DFT results

Compound; Space group; System; Theory; Remark; Calculated band gap Eg [eV]
NaLiIn2Se4; I-4; on the lattice of NaLiGa2Se4; DFT-HSE06; -; 2.69
tetragonal Mn2C; I4/mcm, tetragonal; cell parameters taken from Mn2B; DFT-HSE06; -; 0.00
tetragonal Zn2NaCsP2; P4mm, tetragonal; -; r²SCAN+D3(BJ); -; 0.94
hexagonal Ni2Mo; P6/mmm, hexagonal; -; HISS; -; 0.00
orthorhombic K5H4Cl; Immm, orthorhombic; -; DFT-PBEsol; -; 3.48
tetragonal ordered Hf1.5Zr0.5Pd; P4mm, tetragonal; -; DFT-HSE06; -; 0.00
MgHg5S2Te4; P3m1; -; r²SCANh; doubtful: the k-mesh, or the interpolation on it, may be too coarse; 0.22
orthorhombic Pb2GeSSe2; Imm2, orthorhombic; cell parameters taken from Pb2SnSSe2; HISS; -; 1.11
In4GaP3As2; R3m; -; N12; -; 0.16
trigonal Al2InSc3N6; P3m1, trigonal; -; HISS; -; 2.17
hexagonal In2PtMg6; P-62m, hexagonal; -; MS1; -; 0.00
rock salt tantalum carbide; -; shear strain of +2.25% between the [001] and [110] directions; DFT-HSE06; -; 0.00
monoclinic Ag4SiGeSe2S4; Cm, monoclinic; -; SCAN; -; 0.23
orthorhombic ZnPtZr; Cmcm, orthorhombic; -; DFT (LDA); -; 0.00
YAuS2; R-3m; -; DFT-PBEsol; -; 1.65
orthorhombic PdNb; Pmma, orthorhombic; -; r²SCAN+SOC; -; 0.00